According to HSE06, OP$_{4}$Pd$_{2}$S$_{11}$ in P2 has an effective mass of electrons of 0.92 m0.
At the vdW-DF2 level, ordered Ba$_{0.8}$Sr$_{0.2}$Te in I4/mmm (remark: doubtful) shows an effective mass of electrons of 0.42 m0.